Computed values

When Si3N4 (amorphous) is measured, the electron affinity is 2 eV. When the (0001) surface of beta-Si3N4 (P63/m) (4.4 Å film) is calculated with DFT (PBEsol), the electron affinity is 4.59 eV.
Measurements on the (110) surface of GaP (F-43m) find an electron affinity of 3.45 eV (single crystal, (110) face, cleaved surface, approximate preliminary value, photoemission). When a (110)-oriented zinc-blende GaP surface (film thickness 17.5 Å) is calculated with revPBE, the electron affinity is 4.00 eV.
We ran HSE06@PBE on a 2D slab of α-HgI₂ (5 monolayers) and found that its electron affinity is 4.39 eV.
When HfO2 (phase not stated) is measured, the electron affinity is 2.5 eV. We ran HSE06 hybrid DFT on a (001)-oriented m-HfO₂ surface (film thickness 10.5 Å) (remark: doubtful: a label or description may not fit the structure that was computed) and found that its electron affinity is 2.44 eV.
We ran LAK on a (100)-oriented TaAs surface (I4₁md) (film thickness 6.9 Å) and found that its electron affinity is 4.82 eV.
We ran r2SCAN+rVV10 on a (112̄0)-oriented Bi-I surface (film thickness 6.9 Å) and found that its electron affinity is 4.35 eV.
In experiments on GaSb (F-43m), the electron affinity is 4.06 eV (approximate value). When a (112̄0)-oriented wurtzite GaSb surface (film thickness 8.5 Å) is calculated with r2SCAN meta-GGA, the electron affinity is 3.82 eV.
When a (010)-oriented In₃PAs₂ surface (Imm2) (film thickness 19.2 Å) is calculated with TPSS, the electron affinity is 4.22 eV.
Experiment gives BN (cubic, F-43m) an electron affinity of -0.3 eV. We ran DFT (PBEsol) on a 2D slab of BN (P6̄m2) (4 monolayers) (remark: doubtful) and found that its electron affinity is 1.71 eV.
Measurements on ZnTe (zincblende, F-43m) find an electron affinity of 3.53 eV (300 K). We ran r2SCAN+D3(BJ) on the (110) surface of ZnTe (F-43m) (19.3 Å film) and found that its electron affinity is 3.23 eV.
We ran PBE+D3 on the (11-20) surface of CdZnSeTe (R3m) (4.4 Å film) and found that its electron affinity is 3.31 eV.
When a (010)-oriented KSb₂ surface (C2/m) (film thickness 6.3 Å) is calculated with PBE+D3(BJ), the electron affinity is 2.35 eV.
We ran WC on a 2D slab of Hg₂AsI (R3m) (3 monolayers) (remark: doubtful) and found that its electron affinity is 3.80 eV.
We ran DFT (PBE) on a sheet of MoSSe (remark: doubtful) and found that its electron affinity is 3.70 eV.
We ran DFT (PBE) on a (001)-oriented AlSc₂N₃ surface (I4/mmm) (film thickness 19.6 Å) and found that its electron affinity is 2.95 eV.
When a (112̄0)-oriented Ga₂S₃ surface (R3̄) (film thickness 9.3 Å) is calculated with DFT (PBE) (remark: doubtful: the cells may differ in a second way, such as a distortion that only some of them made, so their differences needn't come from the stated change), the electron affinity is 5.22 eV.